Within PBEsol, VFe in Imma, orthorhombic is found to have a heat of formation of -0.13 eV atom⁻¹. Ta₄Mo₃ in C2/m, monoclinic (-0.5% biaxial strain in the (001) plane) was studied in r²SCAN, where its a equals 10.29 angstrom, its unit cell dimension b equals 3.209 angstrom, its c equals 7.203 angstrom, its mass density equals 14.26 g/cm³, its average nearest-neighbor distance ⟨d_NN⟩ equals 2.745 angstrom and its shortest Mo–neighbor distance in the first coordination shell equals 2.719 angstrom. PdCu in Pnma, orthorhombic was studied in r²SCAN, where its energy relative to the CsCl-type phase equals 20.73 meV per atom. MnNi₂Co in I4/mmm, tetragonal was studied in MEAM (force field) (remark: without LO-TO splitting), where its highest phonon wavenumber at q = 0 (without LO–TO splitting) equals 292 cm^-1. Within r2SCAN+rVV10, InSnCrCl₆ in P3, trigonal is found to have a hole effective mass (harmonic mean over directions) of 1.983 m0 and a highest spin moment of any atom of 2.771 μB. Within MS0, InBi in P2/m, monoclinic (P2/m order with 50% unlike pairs) (remark: doubtful: it includes the strain energy of another functional's geometry) is found to have a heat of formation of 0.03 eV atom⁻¹. Within HSE06+D3, C3H3BrN2O3 in P21/m (+0.5% biaxial strain in the (100) plane) is found to have a cell volume per atom of 12.3 A^3/atom. MgPb3S4 in C2/m (+2% biaxial strain in the (001) plane) was studied in AK13, where its average electron effective mass equals 0.42 m0. Fe2Ru9Cu in P4/mmm (+1.5% biaxial strain in the (001) plane) was studied in PBEsol+SOC, where its DOS within ~0.4 eV of E_F equals 1.190 states/eV per atom, its highest spin moment of any atom equals 1.227 μB and its largest absolute orbital contribution to an atom's magnetic moment equals 0.042 μB. Within r²SCAN, AlCuS2 in R-3m is found to have a calculated energy gap of 1.80 eV. Experiment gives AlCuS2 (chalcopyrite, I-42d) a band gap of 3.49 eV (300 K, direct, electroreflectance). CaAgZnSi₂ in C2, monoclinic was studied in r²SCAN, where its DOS within ~0.4 eV of E_F equals 0.197 states/eV per atom and its total energy with respect to the I4̄m2-ordered phase equals -2.150 meV per atom. Within PBEsol, Cs₂AgCoCl₆ in P3̄m1, trigonal is found to have a cell volume per atom of 27.8 A^3/atom.